Formula  System  Method  Remark  Segregation energy referenced to the solute's lowest-energy site in bulk Ru (negative values favor segregation) [eV]
In transport along the (101̄1)/[12̄10] symmetric tilt grain boundary in hexagonal close-packed Ru  -  r2SCAN  this method missed its lab check  -0.34
S diffusion along the coincidence interface between Ru (0001) and the Ti-terminated (111) face of TiN  matched at 16:13 surface cells, rotated by 13.9°, TiN strained by 0.3% and 0.3%  r2SCAN  this method missed its lab check; an idealized interface  -1.88